Calculated properties

| Crystal | Space group | Method | Remark | Highest-frequency Γ mode without LO–TO splitting [cm⁻¹] |
|---|---|---|---|---|
| Ruddlesden-Popper Ba2ZrO4 | I4/mmm | DFT-r2SCAN | without LO-TO splitting | 533 |